Q: What does PBEsol+DMFT at 600 K with a fixed double counting give for AlB2-type chromium diboride?
A: The share of the density of states projected onto magnetic ions at the poorer gap edge in dynamical mean-field theory (0 if there is no gap or a wide band sets it) is 0.00 %.